ZnTe (F-43m) with I replacing 1.56% of the Te atoms (2.8×10²⁰ cm⁻³), periodic array of neutral dopants, at the undoped r2SCAN+rVV10 lattice, no spin-orbit coupling
functional: LAK on r²SCAN geometries
remark: not checked against measurements
no. of mobile electrons per dopant atom: 1

reaction Si3H8* → SiH3SiH2* + SiH3* on Si-terminated CoSi2(111) precovered with 1.3 iPr-amd per nm², 1.49 nm² cell, iPr-amd: N,N'-diisopropylacetamidinate
functional: optB88-vdW//rev-vdW-DF2
remark: not checked against measurements
reaction energy relative to isolated adsorbed species, without coadsorbate interactions: -0.97 eV

pristine (100) facet of TiN, one impact of a neutral 25 eV Ar atom, incident along the normal, on a line that passes 1.08 Å from N at the top and 1.12 Å from Ti 0.2 Å below the top, slab at 0 K
functional: r²SCAN molecular dynamics
remark: one trajectory, not a mean
Ar projectile depth at deepest penetration (from the topmost host atom, positive downward): -0.67 Å
nearest approach of the impinging particle to any nitrogen atom: 1.83 Å
nearest approach of the impinging particle to any titanium atom: 1.68 Å
highest recoil energy among the slab's titanium atoms: 6.97 eV
highest recoil energy among the slab's nitrogen atoms: 3.11 eV

aqueous conversion of [Ce(CO3)(H2O)7]⁺ (capped square antiprismatic, doublet, ligand bound by 2 O) to [Ce(CO3)(H2O)6]⁺ (dodecahedral, doublet, ligand bound by 2 O), balanced by liquid water; ligand, in any protonation state: carbonate
functional: ωB97M-V/SMD//B3LYP-D4 with no outer waters
remark: not checked against measurements
standard free energy change ΔG° at 25 °C: 0.1 kJ mol⁻¹

monoclinic zirconium oxide, carbon–carbon complex (C_O–C_O), charge -1, spin 1/2, on the O site with 4 Zr at a mean 2.21 Å and the O site with 3 Zr at a mean 2.09 Å, about C1 symmetry, nucleus: Zr with 6 O at 2.08 to 2.29 Å and 1 C at 2.38 Å, 3.72 Å from the atom with the most spin
functional: r²SCAN on HSE06 geometries
remark: hardly checked against measurements for such a metal; this charge is never the stable one; much of the isotropic part may be the PAW potential's error; the isotropic part is numerically unsure by about 3 MHz; the orbital term is left out, and may be large; the isotropic part lacks core polarization; in a test radical the isotropic part was over 25% off the all-electron value
a_iso(⁹¹Zr): 0.74 MHz

reaction Al(C2H5)3* → Al(C2H5)2* + C2H5* on Al-terminated Al3Ta(110) whose surface already holds 2.9 N(CH3)2 per nm², 1.4 nm² cell
functional: harmonic transition-state theory on r²SCAN+rVV10//rev-vdW-DF2
remark: the same calculation in rev-vdW-DF2 missed its lab check on clean surfaces' barriers; the layer rearranges into a higher form than its reference, and a lower one may exist; any barrier to entering the layer is left out; may be too fast, as any rise to the separated fragments isn't counted
decadic logarithm of the reactive sticking coefficient at 300 °C in the absence of blocking by the layer: -2.0

(CH3)3CN ligand loss, Mo((CH3)3CN)2(N(CH3)2)2(ads) → Mo((CH3)3CN)(N(CH3)2)2(ads) + (CH3)3CN(ads), on Mo(321) with 16.2 B atoms/nm² preadsorbed, 1.67 nm² cell
functional: harmonic transition-state theory on RPBE//rev-vdW-DF2
remark: the barrier may be far too high, as the path may not begin at the reactant's lowest pose; the surface itself rearranges; only an estimate, as no saddle converged; may be too fast, as any rise to the separated fragments isn't counted
reactive sticking coefficient at 300 °C (log10): -16.9

H-covered 2×2 InN(0001) with adsorbed N adatoms, reaction CH3(g) + H* → CH4(g) (abstraction by a radical) at a surface N adatom, 1.30 nm² cell
functional: transition-state theory on rev-vdW-DF2//r²SCAN+rVV10
remark: r2SCAN+rVV10 missed its lab check on barriers; a higher saddle may lie on the way; an electron probably moves on adsorption; the barrier may be largely the molecule's release from another site; the surface has already gained unpaired spins
log10 of the rate constant in s⁻¹ from the adsorbed state at 400 °C: 7.4
log10 of the rate constant in s⁻¹ from the adsorbed state at 550 °C: 8.5
log10 of the rate constant in s⁻¹ from the adsorbed state at 700 °C: 9.3

orthorhombic hafnium dioxide (HfO2) [Pca2_1, no. 29], hydrogen–yttrium complex (H_i–Y_Hf), charge 0, C1 symmetry, local vibrational mode: the highest of 2, mainly a stretch of O-H
functional: r2SCAN meta-GGA
fraction of the mode's kinetic energy localized on the defect's H atom: 0.94
normalized kinetic energy distribution (KED) weight in the mode for a neighboring O atom 0.97 Å away from the defect's H: 0.06

oxidation of the Ge–Si bond in SiGe (modeled as a GeH3-SiH3 cluster) by H2O2 together with F⁻ in aqueous solution, 3 further explicit waters, etchant at 1 mol/L, its parts already together, multistep oxidation
functional: PBE0-D3(BJ)/SMD//B3LYP-D4
remark: this method missed its lab check; ωB97M-V's barriers for Ge and SiGe are far above those from measured etch rates
effective activation Gibbs energy at 25 °C (maximum rise above the lowest preceding minimum, reactants included): 95.7 kJ mol⁻¹
log10 of the Eyring rate constant per bond (s⁻¹) at 25 °C and 1 M preassociated etchant: -4.0

amorphous InGaZnO4 (cooled at 3 K/ps), O atom (bonded to 1 In, 1 Ga and 1 Zn; to 1 In, 1 Ga and 2 Zn without the defect; 3.72 Å from the defect) at an O vacancy (charge +2; the missing O was bonded to 1 In, 1 Ga and 1 Zn; nearest metals In at 2.1 Å, Ga at 2.4 Å, Zn at 2.7 Å, Ga at 3.6 Å and Ga at 3.7 Å)
functional: HSE06 on r²SCAN geometries
remark: such values missed their lab check; a learned potential made the glass; includes a lasting rearrangement of the glass
¹⁷O QCC (C_Q): 4.45 MHz

α-cristobalite SiO2(101) with 4.9 single silanols per nm², reaction O-H* + Cu(hfac)2 → O-Cu(hfac)* + Hhfac (first ligand exchange), 1.63 nm² cell
functional: RPBE//r²SCAN+rVV10
remark: r2SCAN+rVV10 missed its lab check on barriers; crowded by its periodic images; the saddle may be that of another motion
activation energy from the adsorbed state: 1.09 eV
ETS relative to separated reactants: 1.63 eV
reverse barrier from an intermediate: 0.24 eV

the aqueous equilibrium [Mn(C4H4O6)(H2O)3] ⇌ [Mn(C4H3O6)(H2O)3]⁻ + H⁺, ligand, in any protonation state: L-tartrate
functional: r²SCAN-D4/SMD//B3LYP-D4 with 12 explicit outer waters
remark: the same calculation in ωB97M-V/SMD missed its lab check; the method's mean absolute error on like measurements is 2.6 log units
dissociation constant (pKa, 25 °C): 5.4

amorphous InGaZnO_x (In/Ga/Zn molar ratio 3/2/1), O atom (neighbours Ga at 1.80 Å (which has 4 O), Ga at 1.88 Å (5 O), Ga at 1.96 Å (6 O)), defect-free, quenched sample 2, 1 eV broadening, energy scale calibrated to ZnO's measured peak
functional: r²SCAN with half a core hole
remark: not checked against measurements; a learned potential made the glass
absolute height of the 1st of 4 peaks in the oxygen K-edge absorption spectrum: 1.05 Mb
cross section at the 2nd of 4 maxima in the O K-edge NEXAFS: 1.41 Mb
O K-edge absorption cross section at the 3rd of 4 peaks: 0.78 Mb
O K-edge XAS peak cross-section (peak 4 of 4): 0.50 Mb

amorphous gallium-zinc oxide (1:2 Ga:Zn), Ga atom (bonded to 4 O; 2.70 Å from the defect) at interstitial H (charge -1; as H on metal; nearest metals Zn at 1.7 Å, Ga at 1.7 Å, Ga at 2.7 Å, Zn at 2.8 Å and Zn at 3.1 Å)
functional: r2SCAN meta-GGA
remark: not checked against measurements; a learned potential made the glass; usually not the lowest form at this charge; without the cell's charged background, about 0.2 eV higher per unit of positive charge; with the core hole its sign may differ
initial-state Ga 1s core-level shift (CLS) from the mean Ga binding energy in the defect-free film: 0.20 eV
initial-state Ga 1s core-level shift (CLS) from the same atom's binding energy in the pristine structure: -0.08 eV

amorphous In-Ga oxide (In:Ga = 1:1), In atom (bonded to 6 O; 3.00 Å from the defect) at interstitial H (charge +1; as a hydroxyl; nearest metals In at 2.6 Å, In at 2.6 Å, In at 3.0 Å, In at 3.4 Å and In at 3.4 Å)
functional: HSE06 on r²SCAN geometries
remark: such values missed their lab check, which had only other elements; a learned potential made the glass
indium-115 quadrupolar coupling C_Q: 237 MHz

gas-phase conversion of TaH(CH3O)4 to TaH2(CH3O)3 via protonolysis by H2 with release of CH3OH
functional: ωB97X-D3(BJ)
ΔS‡ (298 K, 1 bar, singlet path, vs. separated reactants): -123.0 J/(mol K)
zero-point energy correction to the activation enthalpy from separated reactants (singlet pathway): 13.9 kJ mol⁻¹

NH2/H-terminated Si(100)-(2×1) (one of each per dimer, all NH2 on the same side of the dimer row), band of the scissor of NH2 bonded to Si (2 modes per cell) at the reacting site before the step N-H* + Hf(NEtMe)4 → N-Hf(NEtMe)3* + HNEtMe, 1.2 nm² cell
functional: r²SCAN+rVV10
mean harmonic wavenumber weighted by IR intensity: 1569 cm^-1
harmonic wavenumber with deuterium substituted for hydrogen: 1164 cm^-1

the second intermediate in the aqueous cleavage of the Si-O bond of Si(OH)3-OH by water, 4 further explicit waters, in pure water, associative path; at this point: adduct
functional: B3LYP-D4/C-PCM
r(Si–O_leaving): 1.903 Å

Si3Ge:Bi (P-4m2, [Bi] = 3.8×10²⁰ cm⁻³, 1.04% of Si sites), ordered alloy, periodic array of neutral dopants, site beside 2 Si and 2 Ge, at the undoped r2SCAN lattice, site symmetry mm2, no spin-orbit coupling
functional: LAK on r²SCAN geometries
remark: not checked against measurements; another form is close in energy, and other methods may prefer it; the sampled k-points may miss some valleys
Fermi level relative to the conduction band minimum of the undoped host at the same electron concentration with a jellium background: 0.266 eV

alpha-aluminium oxide [R-3c, no. 167], molybdenum interstitial (Mo_i), net spin 1 μB at charge +1 and 0 μB at charge 0
functional: HSE06 + one-dimensional multiphonon theory
remark: other routes probably dominate; depends on where the coupling is taken; such values missed their lab check badly, and real capture can be far faster
direct multiphonon electron capture cross-section at room temperature, charge state +1: 1.8e-17 cm²
direct multiphonon electron capture cross-section at 150 K, charge state +1: 3.1e-17 cm²
direct multiphonon electron capture cross-section at 450 K, charge state +1: 1.7e-17 cm²
electron capture coefficient Cn at room temperature by direct multiphonon capture, initial charge state +1: 3.5e-10 cm³/s
apparent activation energy for thermally activated electron capture, from σn(T) near 300 K, capture at charge +1: -0.01 eV

non-crystalline HfO2 layer over a non-crystalline Al2O3 underlayer, O atom (bonded to 1 H at 0.96 Å and 2 Al at 1.89 to 1.99 Å; bonded to the added H; 2.6 Å into the amorphous Al2O3 from the interface) at interstitial H (charge +1; 1.9 Å into the amorphous Al2O3 from the interface) in a stack
functional: r²SCAN ΔSCF on HSE06 geometries
remark: atoms' shifts narrowly missed their lab check; one small model of the interface
O 1s core-level shift with respect to the mean binding energy in the interior of a-Al2O3 without the defect: 2.47 eV

bixbyite indium sesquioxide, carbon interstitial (C_i), charge +4, no free-carrier scattering
functional: PBEsol (partly with r²SCAN force constants) + T-matrix and Boltzmann transport
remark: the same calculation in r2SCAN missed its lab check on dopants that give free carriers; the defect's scattering is probably a little low
critical defect concentration for a 10% drop in κL at room temperature: 1.3e+19 cm⁻³
critical defect concentration for a 50% drop in κL at room temperature: 2.3e+20 cm⁻³

amorphous indium-gallium oxide (2:1 In:Ga), O atom (neighbours Ga at 1.87 Å (which has 5 O), In at 2.07 Å (6 O), In at 2.07 Å (5 O)), defect-free, quenched sample 8, 1 eV broadening, energy scale calibrated to ZnO's measured peak
functional: LAK with a full core hole on r²SCAN geometries
remark: such values missed their lab check; a learned potential made the glass
photon energy at which the O K-edge absorption cross section first reaches 0.25 Mb: 532.18 eV
absorption-weighted mean photon energy ⟨E⟩ at the O K edge from 528 to 548 eV: 538.89 eV
O K-edge XAS peak position (1st of 3 peaks): 534.1 eV
energy of the 2nd of 3 peaks in the O K-edge XANES: 540.8 eV
O K-edge XAS peak energy E_peak (3rd of 3): 544.9 eV

Y2O3 glass, one He atom, at one cell's bottleneck, in a ring of 3 Y and 3 O atoms, centred 1.92 Å from the nearest atom of the undisturbed glass, closest contact He to O 2.08 Å
functional: transition-state theory on r²SCAN+rVV10
remark: not checked against measurements; a learned potential made the glass; bonds of the glass change; uncertain by an order of magnitude or more; a real film may be far more permeable
log10 of that cell's dilute-gas permeability in mol/(m s Pa) at 25 °C: -37.5
log10 of that cell's dilute-gas permeability in mol/(m s Pa) at 200 °C: -28.6
log10 of that cell's dilute-gas permeability in mol/(m s Pa) at 400 °C: -24.0

distorted, bare (100) slab of cubic TaN, surface Ta atom (bonded to 5 N, and to Co of the adsorbate; 0.6 Å below the adsorbate-free surface's top heavy atom; one of 2 alike) beside intact adsorbed CoCp2, coverage 0.65 per nm²
functional: r²SCAN ΔSCF on r²SCAN+rVV10 geometries
remark: its lab check passed, but had no case like this; the thin slab distorts; the surface is metastable, as it has a lower form; partly dissociated, with a bond stretched by over 18%; the slab is probably too thin, so it may be 0.4 eV off
EB(Ta 4f7/2) − EB(substrate Ta 4f7/2): -0.18 eV
Ta 4f7/2 CLS in the initial-state approximation, relative to the substrate peak: -0.30 eV
final-state contribution to the Ta 4f7/2 core-level shift relative to the substrate peak: 0.12 eV

cubic ScAl [Pm-3m, no. 221], isolated 0.84 nm thick (100) slab, 5 atomic layers, both faces Al-terminated
functional: r2SCAN meta-GGA
remark: not checked against measurements
energy per atom relative to the bulk crystal at 0 K (excess atoms referenced to Al metal): 0.348 eV atom⁻¹
excess energy normalised by nominal surface area (T = 0 K, extra atoms referred to aluminum metal): 1.23 J/m²

bare Ir(111), band of the antisymmetric Si-C stretch of CH3 bonded to Si (mixed with the rock of CH3 bonded to Si; 2 modes per cell) at the reacting site before the step Cl* + SiMe3* → SiMe3Cl (earlier: SiMe3Cl dissociates at its bond to Cl), 1.0 nm² cell
functional: DFT (PBEsol)
remark: not checked against measurements
infrared intensity per cell for polarization perpendicular to the surface: 0.0 km/mol

isolated Mn adatom at the A-type step (square microfacet) of Mg(0001)
functional: r²SCAN+rVV10
remark: the adatom is metastable, as it's lower once it enters or rearranges the surface
adsorption energy difference between the foot of the step and the terrace (step minus terrace, negative if the step is favored): -0.857 eV

reaction Al(CH3)3Cl* → Al(CH3)2Cl* + CH3* on Al/Cu-terminated η2-CuAl(001) (axes b < c < a)
functional: harmonic transition-state theory on optB88-vdW//rev-vdW-DF2
remark: the same calculation in rev-vdW-DF2 missed its lab check on barriers; further bonds break past the saddle
log₁₀ of the forward rate constant kf (s⁻¹) at 200 °C: 10.2
log₁₀ of the forward rate constant kf (s⁻¹) at 300 °C: 10.5
log₁₀ of the forward rate constant kf (s⁻¹) at 400 °C: 10.6
log10 of the reverse rate constant in s⁻¹ at 300 °C, per site at unit coverages: 4.6

gaseous [InCl3]2, name: indium trichloride dimer
functional: G0W0@ωB97X-D3(BJ)//ωB97X-D3(BJ)
binding energy of occupied level 1 counted down from the HOMO, degenerate levels counted once: 12.1 eV

Cl_O defect in a-In-Ga-Zn-O with a cation ratio of In:Ga:Zn = 1:1:2, at an O site originally bonded to Zn at 1.93 Å, Zn at 2.01 Å, In at 2.08 Å, Zn at 2.11 Å
functional: HSE06 hybrid DFT
remark: a learned potential made the glass; not checked against measurements; one site in one model; includes a lasting rearrangement of the glass
Fermi level, counted upwards from the conduction band minimum, at which the ion takes two electrons and parts into a neutral O vacancy and a distant ion (charge +1): 0.36 eV